Simulation summary

1. α-gallium nitride, Cl$_{\mathrm{N}}$ defect, q = +2, n$_{def}$ = 1 × 10²⁰ cm⁻³, no scattering by free carriers: PBEsol (partly with r2SCAN force constants) + T-matrix and Boltzmann transport (remark: the same calculation in r2SCAN missed its lab check on dopants that give free carriers) ⟨τ$_{ph}$-def⁻¹⟩ at 1 THz (mass difference only) 0.0045 ns⁻¹, ⟨τ$_{ph}$-def⁻¹⟩ at 1.5 THz (mass difference only) 0.023 ns⁻¹, ⟨τ$_{ph}$-def⁻¹⟩ at 2 THz (mass difference only) 0.075 ns⁻¹, ⟨τ$_{ph}$-def⁻¹⟩ at 3 THz (mass difference only) 0.43 ns⁻¹, ⟨τ$_{ph}$-def⁻¹⟩ at 4 THz (mass difference only) 2.0 ns⁻¹, ⟨τ$_{ph}$-def⁻¹⟩ at 6 THz (mass difference only) 1.8 ns⁻¹
2. W-substituted SrTiO$_3$ perovskite (1 W replacing Ti, 1 Sr vacancy, 8-f.u. cell), lowest arrangement found, stress-free, space group R3: r2SCAN+rVV10 (remark: not checked against measurements) normalized projection of the VBM onto O atoms 0.98, proportion of the conduction band edge derived from titanium states 0.59, proportion of the conduction band edge derived from tungsten states 0.28, proportion of the conduction band edge derived from oxygen states 0.11
3. amorphous Al2O3 with 7.2 OH per nm², reaction O-[C3H9Si]* + MoO2Cl2 → O-MoOCl2(O[C3H9Si])* at a full inhibitor layer of hexamethyldisilazane (bound by SiMe3(NHSiMe3) + H* → SiC3H9* + SiC3H11N; 2.7 per nm²), 1.11 nm² cell: HSE06-D3(BJ)//r2SCAN+rVV10 (remark: not checked against measurements; one patch of a glass that a learned potential made; the slab has a lower form) E$_{TS}$ relative to the separated reactants 0.81 eV, reaction barrier from the adsorbed state 1.50 eV, ΔE, separated reactants → adsorbed products -0.59 eV
4. monoclinic gallium oxide, H$_{\mathrm{i}}$–Ge$_{\mathrm{Ga}}$ pair, charge 0, at a 4-fold site of Ga, C1 symmetry, local vibrational mode: the 2nd highest of 3, mainly a stretch of Ga-H: r2SCAN fraction of the mode's kinetic energy localized on the defect's H atom 0.95